Simulation summary

Crystal & Space group & System & Functional & Result \\
\hline
C$_{27}$H$_{20}$OSe$_{2}$ & P$\bar{1}$ & - & r²SCAN & reciprocal of the direction-averaged inverse hole effective mass 4.873 m_0 \\
WSSe & P$\bar{6}$m2 & (0001) plane strained biaxially by +1% & r²SCAN+D3(BJ) & reciprocal of the direction-averaged inverse hole effective mass 0.673 m_0; strain energy per atom 3.157 meV/atom; ⟨σ$_{∥}$⟩ (tension positive) 2.670 GPa \\